First-principles data

## bare Ru(0001), reaction MoO2Cl2 → MoO2Cl* + Cl* at a full inhibitor layer of trimethoxy(propyl)silane (bound by Si(nPr)(OMe)3 → SiC6H15O3* + ½ H2; 1.9 per nm²), 1.57 nm² cell
optB88-vdW//r2SCAN+rVV10 results
remark: not checked against measurements; the inhibitors move aside, over an unknown barrier
reaction energy from the separated reactants to the adsorbed products: -2.40 eV

## amorphous multicomponent oxide with In, Ga and Zn cations in a mole ratio of 3:1:2, O atom (bonded to 4 In; 2.58 Å from the defect) at an O vacancy (charge +2; the missing O was bonded to 4 In; nearest metals In at 2.0 Å, In at 2.3 Å, In at 2.4 Å, In at 2.4 Å and Ga at 3.3 Å)
HSE06 on r2SCAN geometries results
remark: such values missed their lab check; a learned potential made the glass; includes a lasting rearrangement of the glass
¹⁷O quadrupolar coupling constant C_Q: -3.00 MHz